Simulation summary

| crystal | symmetry | system | functional | result |
|---|---|---|---|---|
| Rb5Li4CuMg2Zn3TeS9 | P1 | P on S's site | the study of a defect (r²SCAN+rVV10, against HSE06's band edges) | defect formation energy at mid-gap under the most favorable growth conditions 1.67 eV |
| orthorhombic BaAg2Te2 | Pnma, #62 | H interstitial | the study of a defect (r²SCAN, against HSE06's band edges) | defect formation energy at mid-gap under the most favorable growth conditions 1.79 eV |
| orthorhombic CuBe2GaTe4 | Pmn21, #31 | H interstitial | the study of a defect (r²SCAN+rVV10, against HSE06's band edges) | defect formation energy at mid-gap under the most favorable growth conditions 1.80 eV |
| monoclinic ZnBe4S5 | P21, #4 | Al at the Zn position | the study of a defect (r²SCAN, against HSE06's band edges) | defect formation energy at mid-gap under the most favorable growth conditions 0.37 eV |
| orthorhombic InAl2Sb3 | Cmc21, #36 | H interstitial | the study of a defect (r²SCAN, against HSE06's band edges) | defect formation energy at mid-gap under the most favorable growth conditions 1.74 eV |
| tetragonal yttrium orthovanadate | I41/amd, #141 | Zr at the Y position | the study of a defect (r²SCAN+rVV10, against HSE06's band edges, with one trapped carrier's self-interaction removed) | defect formation energy at mid-gap under the most favorable growth conditions -0.72 eV |
| orthorhombic Al7As5S3 | Pmc21, #26 | Ge at the As position | the study of a defect (r²SCAN+rVV10, against HSE06's band edges, with one trapped carrier's self-interaction removed) | defect formation energy at mid-gap under the most favorable growth conditions 0.67 eV |
| monoclinic Pb2Te3 | C2/c, #15 | H interstitial | the study of a defect (r²SCAN+rVV10, against HSE06's band edges) | defect formation energy at mid-gap under the most favorable growth conditions 1.45 eV |
| kesterite copper zinc silicon selenide | - | H interstitial | the study of a defect (r²SCAN, against HSE06's band edges) | defect formation energy at mid-gap under the most favorable growth conditions 1.91 eV |
| tetragonal Cu2GaAlTe4 | I-4, #82 | H interstitial | the study of a defect (r²SCAN, against HSE06's band edges) | defect formation energy at mid-gap under the most favorable growth conditions 1.83 eV |
| orthorhombic Rb2BaO2 | P212121, #19 | F at the O position | the study of a defect (r²SCAN, against HSE06's band edges) | defect formation energy at mid-gap under the most favorable growth conditions 0.35 eV |
| Cs2SiSe3 | C2/m | interstitial H | the study of a defect (r²SCAN+rVV10, against HSE06's band edges) | defect formation energy at mid-gap under the most favorable growth conditions 1.27 eV; formation energy of H_i⁺ at the VBM 0.29 eV |